Calculated properties

compound	symmetry	method	result
TiCoPt	Cmcm, No. 63	r²SCAN	bulk elastic modulus 190 GPa
Rb<sub>6</sub>O<sub>2</sub>Te	Fm-3m, No. 225	HSE06	calculated band gap 0.56 eV
PdPtGe	P4/nmm	derived from the RPA on a second structure type (on r2SCAN's orbitals)	absolute RPA energy difference from the half-Heusler structure 48 meV atom⁻¹
Cu<sub>8</sub>Ag	I4/mmm, No. 139	r²SCAN	calculated band gap 0.00 eV